First-principles data

ωB97M-V/SMD//B3LYP-D4 with no outer waters run on [Ni(C6H18N4)(H2O)2]²⁺(aq), octahedral, triplet, ligand bound by 4 amine N; ligand, in any protonation state: triethylenetetramine finished: lowest Ni–N_amine Wiberg bond index = 0.21, highest Wiberg bond order from Ni to the ligand's amine N = 0.22, Wiberg bond index (WBI) of the Ni–water bond = 0.13